Calculated properties

elementary step Mo(C6H6)(CO)3* → Mo(C6H6)(CO)2* + CO* on Mo(110) in the presence of 9.1 preadsorbed CO per nm², 1.75 nm² cell | harmonic transition-state theory on RPBE//rev-vdW-DF2 (remark: the barrier may be too high, as the path starts above the reactants' lowest state; may be too fast, as any rise to the separated fragments isn't counted) | lg(k_fwd/s⁻¹) at 200 °C -7.1 | lg(k_fwd/s⁻¹) at 300 °C -3.4 | lg(k_fwd/s⁻¹) at 400 °C -0.8
otherwise H-covered Si(111), loss peak (mostly the Si-H stretch of SiH bonded to three Si) in the infrared difference spectrum (after less before, reacting groups only, field normal to the surface, 20 cm-1 line width) of the step B2H6(g) → BH3* + BH3(g) (at two neighbouring top atoms (bare Si and bare Si)), 1.2 nm² cell | r2SCAN+rVV10 (remark: the product may have lower forms) | ω_harm 2148 cm⁻¹
AlI3 on NiAl(110) (Al/Ni termination) precovered by N,N′-dimethylacetamidinate at 3.0 per nm², 1.64 nm² cell, Me-amd: N,N'-dimethylacetamidinate | rev-vdW-DF2 (remark: this method missed its lab check on clean surfaces; a pose with a barely broken bond is lower; an adsorbed state may be short-lived; it may split as it lands) | adsorbate binding energy (negative = attractive) -0.55 eV
SiH(NMe2)3 adsorbed on Si0.5Ge0.5(100)-(2×1), with one Cl on each dimer atom, coverage 0.82 per nm², intact | r2SCAN+rVV10 (remark: the gap nearly closes, so it's sensitive to the cell and method; one random arrangement of the alloy) | surface deformation energy 0.00 eV | molecular deformation energy on adsorption 0.01 eV | adsorbate-surface interaction energy relative to the deformed fragments -0.51 eV | nonlocal correlation contribution to the adsorption energy (dispersion) -0.38 eV
H loss from SiH4* to give SiH3* and H* on the Si-terminated (112) facet of tetragonal-phase MoSi2 already carrying 6.5 Br adatoms per nm², 1.24 nm² cell | RPBE//rev-vdW-DF2 (remark: the surface itself rearranges; the layer has a lower arrangement that the search missed; the layer rearranges into a higher form than its reference, and a lower one may exist; the reactant is unbound in this method, so this means little) | intrinsic activation energy of the surface step, from the adsorbed reactant 1.08 eV
Pca2_1 ZrO2 (001) slab in vacuum (6 cation layers), polar axis c, with 1 × (O replaced by 2 Cl) on each face per 27 Å² cell, faces named by its polarization as cut | one-shot HSE06 on r2SCAN+rVV10 orbitals and geometries (remark: not checked against measurements; the film left that phase as it relaxed, and what it became depends on the search; rough, as the bare film leaves this phase) | E(products) − E(reactants) per O replaced by 2 Cl when the clean slab reacts with HCl and liberates H2O -0.543 eV
alpha-quartz SiO2 (P3_221, no. 154), defect pair of interstitial oxygen and sulfur replacing oxygen (O_i–S_O), charge -1, spin 1/2, about C1 symmetry, nucleus: O with 2 Si at 1.62 Å, 2.77 Å from the atom with the most spin | r2SCAN on HSE06 geometries (remark: this charge is never the stable one; in a test radical the isotropic part was over 25% off the all-electron value) | isotropic hyperfine interaction with the oxygen-17 nucleus -9.69 MHz | anisotropic ¹⁷O hyperfine coupling constant b (A∥ = a + 2b) -3.31 MHz
dimerized Ge(100) (2×1) with a monolayer of H, one on each dimer atom, C atom (in C9H17N2Zr; bonded to H, 2 C and Zr; one of 5 alike) of the adsorbed product of the step Ge-H* + ZrCp(NMe2)3 → Ge-Zr(C5H5)(NMe2)2* + HNMe2, coverage 0.78 per nm² | r2SCAN ΔSCF on r2SCAN+rVV10 geometries (remark: its lab check passed, but had no case like this; the product may have lower forms) | binding energy Eb of the carbon 1s level with respect to the vacuum level of the surface without adsorbates (calibrated to one measured line) 289.65 eV
AlN, defect pair of zirconium replacing aluminum and sulfur replacing nitrogen (ZrAl–SN), charge -1, spin 1/2, about C1 symmetry, nucleus: Al with 4 N at 1.86 to 1.96 Å, 2.68 Å from the atom with the most spin | PBEsol on HSE06 geometries (remark: the ground state is unsure; the isotropic part lacks core polarization) | ²⁷Al isotropic hyperfine coupling constant 0.74 MHz | ²⁷Al anisotropic hyperfine constant b (A∥ = a + 2b) 2.63 MHz
β-Ga2O3 (C2/m), Be on Ga's site next to Be on Ga's site, charge -1, spin 1/2, on the Ga site with 4 O at a mean 1.84 Å and the Ga site with 4 O at a mean 1.84 Å, about Cs symmetry, nucleus: Ga with 6 O at 1.94 to 2.06 Å, 3.22 Å from the atom with the most spin | HSE06 | e²qQ/h for ⁶⁹Ga 7.67 MHz | asymmetry of the EFG tensor 0.19 | Voronoi atomic spin population ρ -0.001 electrons
α-Al2O3 (R-3c), Cl on O's site next to Zr on Al's site, charge +1, spin 1/2, about C1 symmetry, nucleus: O with 3 Al at 1.83 to 1.95 Å and 1 Zr at 2.09 Å, 2.09 Å from the atom with the most spin | HSE06 | p-orbital spin population in the atom's PAW sphere 0.015 electrons
amorphous Al2O3 on amorphous InGaZnO4, O atom (bonded to 3 Ga at 1.88 to 1.98 Å; 2.3 Å from the defect's centre; 4.1 Å into the amorphous InGaZnO4 from the interface) at N on O's site with added H (charge +5; spin moment 1 μB; 3.7 Å into the amorphous InGaZnO4 from the interface) in a stack | HSE06 (remark: one small model of the interface; includes a wider rearrangement of the stack; an unsure alignment; atoms move off their sites) | IAO-derived net atomic charge q(O) in the ground state -0.76 e
amorphous In-Ga-Zn oxide (In:Ga:Zn = 3:2:1), O atom (neighbours Zn at 1.97 Å (which has 4 O), Ga at 2.03 Å (5 O), In at 2.06 Å (4 O), In at 2.30 Å (6 O); 2.88 Å from the defect) at an O vacancy with one H 2.3 Å away (charge -1; as H on metal; the missing O was bonded to 2 In and 2 Ga; the metals nearest to the vacant site are In at 1.8 Å, Ga at 2.2 Å, In at 2.4 Å, Ga at 2.4 Å and In at 2.8 Å) | r2SCAN ΔSCF (remark: not checked against measurements; a learned potential made the glass; metals trap two of the electrons, and in HSE06 such forms are almost never as stable as charge +1; without the cell's charged background, about 0.2 eV higher per unit of positive charge) | O 1s binding energy relative to the average for oxygen in the defect-free film 0.74 eV
single Co adatom on Bi-substituted Cu(111) (Bi in 1/4 of the top layer) | r2SCAN+rVV10 (remark: this method missed its lab check on metal adatoms; the added element's arrangement is assumed) | adsorption energy relative to the free atom (negative = bound) -3.080 eV
clean m-HfO2(001), surface Hf atom (bonded to 6 O, and to N of the adsorbate; 1.0 Å below the adsorbate-free surface's top heavy atom) beside intact adsorbed N2H4, coverage 0.95 per nm² | r2SCAN ΔSCF on r2SCAN+rVV10 geometries (remark: its lab check passed, but had no case like this; the surface is metastable, as it has a lower form; less sure for a transition metal in a compound) | Hf 4f7/2 core-level shift with respect to the substrate line 0.10 eV | initial-state contribution to the Hf 4f7/2 core-level shift relative to the substrate peak -0.03 eV | Hf 4f7/2 core-level shift from the substrate line (final-state part only) 0.13 eV
extra O atom at an interstitial site near the amorphous Al2O3/amorphous In3GaZn2O8 interface, 3.6 Å into the amorphous Al2O3 from interface 1, bonded to 1 Al + 1 In + 1 O at charge +1, bonded to 3 Al at charge -2 | HSE06 (remark: one site in one model; its depth differs with its charge; this method missed its lab check) | a_iso (17O, atom with the most spin, q = +1) -50.4 MHz